Formula	Case	Method	Remark	Result
ZrO₂:V,N (P21/c monoclinic) with 6.25% cation-site V and 3.12% anion-site N	relaxed lattice parameters and positions (zero stress), one Zr₃₀V₂O₆₂N₂ SQS, no configurational averaging	r²SCAN	not checked against measurements	shortest pseudocubic lattice parameter 5.152 Å; intermediate axis length of the pseudocubic unit cell 5.190 Å; largest of the three pseudocubic cell lengths 5.334 Å
indium zinc oxide (amorphous, 2 In per 1 Zn)	In atom (bonded to 5 O; 2.67 Å from the defect) at interstitial H (charge +1; as a hydroxyl; nearest metals Zn at 2.4 Å, In at 2.6 Å, In at 2.7 Å, In at 2.7 Å and Zn at 3.0 Å)	LAK on r²SCAN geometries	such values missed their lab check, which had only other elements; a learned potential made the glass; includes a lasting rearrangement of the glass; the sign means little, as η is near 1	¹¹⁵In quadrupolar coupling constant C_Q -258 MHz
Pd in place of one Al atom 4.7 Å below the Al(111) surface	-	r²SCAN+rVV10 on rescaled rev-vdW-DF2 geometries	the same calculation in rev-vdW-DF2 missed its lab check on pure metals	formation energy of substitutional Pd on the Al site (referenced to the elemental solids) -1.44 eV
bare InP(110) surface	C atom (bonded to 3 H and C; one of 2 alike) of intact adsorbed iPrOH, at a coverage of 0.68/nm²	r²SCAN ΔSCF on r²SCAN+rVV10 geometries	not checked against measurements	C 1s XPS binding-energy shift relative to C bonded to 3 H and C in gaseous propan-2-ol, mean over 2 such atoms -0.65 eV; initial-state part of the C 1s shift (relative to C bonded to 3 H and C in gaseous iPrOH, a mean over 2 such atoms) 0.85 eV; final-state (screening) part of the C 1s shift (relative to C bonded to 3 H and C in gaseous iPrOH, a mean over 2 such atoms) -1.50 eV
α-quartz SiO₂	defect pair of a S substitutional on O and a S substitutional on O (S_O–S_O), charge +1, spin 1/2, about C2 symmetry, nucleus: O with 2 Si at 1.60 to 1.63 Å, 3.06 Å from the atom with the most spin, mean of 2 alike	r²SCAN on HSE06 geometries	in a test radical the isotropic part was over 25% off the all-electron value	isotropic ¹⁷O HFCC -2.43 MHz; electron–nuclear dipolar coupling constant T for ¹⁷O (A∥ = A_iso + 2T) -1.25 MHz
gas-phase reaction MoOF₄ + (CH₃)₂NNH₂ → MoO(CH₃N(CH₃)NH)F₃ + HF	-	transition-state theory with Eckart tunneling on ωB97M-V//ωB97X-D3(BJ)	this method missed its lab check on rates; overstated, as the saddle lies below the reactants	decadic logarithm of the reaction rate constant in cm³ per molecule per second at 100 °C in the high-pressure limit -12.7; decadic logarithm of the reaction rate constant in cm³ per molecule per second at 200 °C in the high-pressure limit -13.3; decadic logarithm of the reaction rate constant in cm³ per molecule per second at 300 °C in the high-pressure limit -13.6; decadic logarithm of the reaction rate constant in cm³ per molecule per second at 400 °C in the high-pressure limit -13.8
aqueous conversion of [Ca(C4H4O6)(OH)(H2O)4]⁻ (distorted octahedral, singlet, ligand bound by 1 carboxyl O, protonated at alcohol O ×2) to [Ca(C4H3O6)(H2O)4]⁻ (capped trigonal prismatic, singlet, ligand bound by 1 alcohol O, 1 alcohol OH and 1 carboxyl O, protonated at coordinated alcohol O)	balanced by liquid water; ligand, in any protonation state: L-tartrate	r²SCAN-D4/SMD//B3LYP-D4 with no outer waters	not checked against measurements	standard Gibbs free energy change at 25 °C 3.0 kJ mol⁻¹
aqueous cleavage of the Si-N bond of SiCl(OH)2-NHSiH3 (a cluster model of nitride with leftover Cl) by two HF	1 M pre-complexed etchant, +3 explicit H2O, associative route	LC-ωPBE-D3(BJ)/SMD//B3LYP-D4	this method missed its lab check	G_rel of the reactant complex (RC) at 25 °C, with the infinitely separated reactants set to zero 25.9 kJ mol⁻¹; Gibbs free energy of the first transition state (Si-F bond formation and 2 H transfers) relative to the separated reactants at 25 °C 53.5 kJ mol⁻¹; relative Gibbs energy of intermediate 1 (adduct, 25 °C, separated reactants = 0) 17.9 kJ mol⁻¹; ΔG‡(TS2, H transfer) measured from the separated reactants at 25 °C 18.3 kJ mol⁻¹; ΔG(separated reactants → adduct Int2) at 25 °C -12.8 kJ mol⁻¹; G_rel of the 3rd TS (Si-N bond-breaking step, T = 25 °C, zero at isolated reactants) 9.8 kJ mol⁻¹
interstitial C near the SiO₂ interfaces with the +c and −c polar faces of 4H-SiC (interface model 3)	interface 2 between 4H-SiC (C face, (000-1)) and amorphous SiO₂, 5.0 Å into the SiO₂, bonded to 1 O + 1 Si at charge +2, to 1 O + 2 Si at charge -2	HSE06	one site in one model; a metastable level; includes a wider rearrangement of the stack; not converged with the cell's size; this method missed its lab check	+2/+1 trap level above the valence band edge of 4H-SiC 0.38 eV; (+2/+1) level below EC of 4H-SiC 2.76 eV; trap energy ET − EV for the +2/+1 transition, with respect to the a-SiO₂ valence band 2.88 eV; trap depth below the conduction band of amorphous SiO₂, +2/+1 transition 4.60 eV
amorphous phase of In-Ga-Zn-O with 3:1:1 cation stoichiometry	Zn atom (bonded to 4 O at 1.96 to 1.98 Å), quenched structure 5, no defects	LAK on r²SCAN geometries	such values missed their lab check; a learned potential made the glass	⁶⁷Zn quadrupole coupling constant (C_Q) 17.3 MHz
3-atom Re cluster on the bare (001) surface of tetragonal, β-Mo₂N-type W₂N	lowest-energy configuration found, surface reaction allowed	RPBE	the same calculation in r2SCAN+rVV10 missed its lab check; it reacts with the surface, and a lower structure may well be missing; the surface is metastable, as it has a lower form	binding energy per atom relative to isolated adatoms (positive = bound) 0.05 eV; formation energy per metal atom (reference: bulk metal) 0.56 eV; average energy per atom needed to remove all atoms of the cluster from the surface to vacuum as free atoms 6.48 eV
elementary step SiH₃CH₃* → CH₃* + SiH₃* over the Si termination of CoSi₂(111) covered by an additional 16.1 Si atoms per nm²	supercell area of 1.12 nm²	RPBE//rev-vdW-DF2	not checked against measurements	reaction energy with each species adsorbed separately -0.80 eV
the reaction CHCHCHCHCHO* → CHCHCHCHCO* + H* on Pt(111)	-	r²SCAN+rVV10//rev-vdW-DF2	the same calculation in rev-vdW-DF2 missed its lab check	intrinsic activation energy of the surface step, from the adsorbed reactant 0.40 eV
aqueous [WO(H2PO4)(OH)2(H2O)2]	distorted octahedral, doublet, ligand bound by 1 phosphoryl O, protonated at phosphoryl O ×2; ligand, in any protonation state: phosphate	B3LYP-D4/C-PCM with no outer waters	-	length of the O–H bond to the most positive H atom 0.974 Å; E_ZPE 312.0 kJ mol⁻¹; W coordination number 6
the transition state of the gas-phase addition Mo((CH3)3CN)2(N(CH3)2)2 + CH3OH → Mo((CH3)3CNH)((CH3)3CN)(N(CH3)2)2(CH3O)	singlet path	ωB97X-D3(BJ)	-	imag. freq. (abs. value) 1291 1/cm; r(Mo–H) for the extra bond linking the two reactants 2.18 Å; Mo–H Mayer BO (additional inter-reactant bond) 0.13; Hirshfeld group charge Q of the atoms originating from the first reactant 0.16 e
dissociation of adsorbed Ir(acac)(CO)₂ into Ir(CO)₂* and acac* on iridium(111) bearing a C₂H₅ precoverage of 5.0 nm⁻²	1.61 nm² cell, acac: acetylacetonate	harmonic transition-state theory on r²SCAN+rVV10//rev-vdW-DF2	the same calculation in rev-vdW-DF2 missed its lab check on clean surfaces' barriers; DFT didn't follow the whole path; may be too fast, as any rise to the separated fragments isn't counted	log10 k_fwd (s⁻¹) at 200 °C -20.6; log10 k_fwd (s⁻¹) at 300 °C -14.9; log10 k_fwd (s⁻¹) at 400 °C -11.0; log10 γ (reaction probability per gas-phase collision with the surface, no blocking by the layer, 300 °C) -17.1